With DFT-r2SCAN, we obtain for FeMnBaP<sub>2</sub> (I-4m2, No. 119) (remark: doubtful) a density of states within about 0.4 eV of the Fermi energy of 0.403 states/eV per atom, a spin polarization near E<sub>F</sub> of 66.61 % and a maximum site-projected spin moment of 3.578 Bohr magnetons.

Calculations on Lu substituting for Sc in ScAgZrSe4 (Imma) (1 in 4) with DFT-HSE06 yield an energy of substitution of -0.24 eV.

Calculations on Al<sub>3</sub>BNP<sub>3</sub>(010) surface (Cm, No. 8) (film thickness 7.0 Å) with DFT-r2SCAN yield a conduction band minimum below the vacuum level of 4.08 eV.

With TM, we obtain for a free-standing 2D crystal of ThOHCl (R-3m, No. 166) (layer count 1) a conduction band minimum below the vacuum level of 3.91 eV.

With DFT-r2SCAN, we obtain for CrSbS<sub>3</sub>(001) surface (Pnma, No. 62) (film thickness 6.3 Å) a conduction band minimum below the vacuum level of 3.94 eV.

With DFT-HSE06, we obtain for the (100) surface of Ni4Cu3Zn (I4/mmm) (7.9 Å film) (remark: doubtful: it includes the strain energy of another functional's geometry) a surface energy of 1.68 J m⁻².

Calculations on CuPt<sub>2</sub>(0001) surface (P6<sub>3</sub>/mmc, No. 194) (film thickness 13.2 Å) with DFT-PBEsol yield a surface energy of 1.31 J m⁻².

With DFT-r2SCAN, we obtain for the V<sub>In</sub><sup>0</sup> defect (12-fold site) in In<sub>5</sub>AgY<sub>3</sub> (P31m, No. 157) (calculated in a cell of 27 atoms) an average outward breathing displacement of the defect's nearest neighbours of -0.036 Å and a maximum host-atom displacement of 0.213 Å.

Calculations on UGeO<sub>4</sub>(001) surface (I4<sub>1</sub>/a, No. 88) (film thickness 5.5 Å) with PBEsol+SOC yield an ionization potential (IP) of 4.26 eV.

With DFT-HSE06, we obtain for ordered Ba<sub>0.5</sub>Ca<sub>0.5</sub>CO<sub>3</sub> (P2<sub>1</sub>/m, No. 11) a calculated direct band gap of 6.835 eV.

With DFT-r2SCAN, we obtain for Co<sub>2</sub>BaF<sub>6</sub> (P-31m, No. 162) a maximum site-projected spin moment of 2.700 Bohr magnetons.

Calculations on the (100) surface of Ca2Pt2Sn (Immm) (4.4 Å film) with N12 yield a density of states within about 0.2 eV of the Fermi energy of 0.819 states/eV per atom.